Calculated properties

At the r2SCAN level, YAg$_{2}$Al$_{2}$ in I4/mmm, #139 shows a shear modulus of 30.8 GPa, a Young's modulus of 82.7 GPa, a Poisson ratio of 0.34, a density of 5.97 g/cm³, a hydrostatic bulk modulus of 87.2 GPa and a universal anisotropy index of 0.42.
According to r2SCAN, Ba3Pd4Zn2In2 in P-3m1 has a shear modulus of 13.8 GPa, a Young's modulus of 37.6 GPa, a Poisson ratio of 0.37, a density of 6.75 g/cm³, a hydrostatic bulk modulus of 45.7 GPa and a universal anisotropy index of 0.54.
At the r2SCAN level, RuAgZn$_{2}$ in P4/mmm, #123 shows a shear modulus of 70.2 GPa, a Young's modulus of 184 GPa, a Poisson ratio of 0.31, a density of 9.96 g/cm³, a hydrostatic bulk modulus of 160 GPa and a universal anisotropy index of 0.95.
According to r2SCAN+U, Mo$_{2}$(PO$_{4}$)$_{3}$ in P1, #1 has a shear modulus of 36.9 GPa, a Young's modulus of 89.7 GPa, a Poisson ratio of 0.22, a density of 3.35 g/cm³, a hydrostatic bulk modulus of 51.6 GPa and a universal anisotropy index of 2.4.